Computed values

formula; space group; theory; static permittivity; measured
hexagonal WSi2; -; r2SCAN meta-GGA; 50.8; -
Eu4OBr6; P63mc, hexagonal; r²SCAN+rVV10 and HSE06; 8.5; -
CuSi2P3; Cc, monoclinic; r2SCAN meta-GGA; 14.1; -
In2Se3; Cc, monoclinic; r²SCAN and r²SCAN+rVV10; 11.3; In2Se3 (phase not stated): static permittivity 16.68
SnCu2F8; C2/m, monoclinic; r²SCAN and HSE06; 6.8; -
Y3LaO6; Ia-3, cubic; r2SCAN meta-GGA; 14.9; -
BaSc2(P2O7)2; P-1; r2SCAN meta-GGA; 8.3; -
BaSeO3; P21/m, monoclinic; r2SCAN meta-GGA; 9.3; -
BaB2Se4; Cc, monoclinic; r²SCAN and r²SCAN+rVV10; 9.9; -
ZnNa2O2; P21/c, monoclinic; r2SCAN meta-GGA; 8.9; -
YBO3; Cmcm; r2SCAN meta-GGA; 11.5; -
AlCoBi2O6; R3, rhombohedral; r²SCAN+U; 48.1; -
VCu3TeS3; R3m, rhombohedral; r2SCAN meta-GGA; 8.2; -
Na2CS3; C2/c, monoclinic; r2SCAN meta-GGA; 7.9; -
Mg2Sn2AsP3; C2; r²SCAN and r²SCAN+rVV10; 10.9; -
PtNa2F6; P321, trigonal; r2SCAN meta-GGA; 4.6; -